| Crystal | Space group | Method | Formation energy [eV per atom] |
|---|---|---|---|
| AlCsGePd2 | P4/nmm | PBEsol | -0.54 |
| N8Sc9Sn2 | P-3m1 | r2SCAN | -1.88 |
| Cs3InSb2 | Ibam | r2SCAN+rVV10 | -0.61 |
| B30Cd3Hf11Mg6NaZn | P31m | r2SCAN | -0.67 |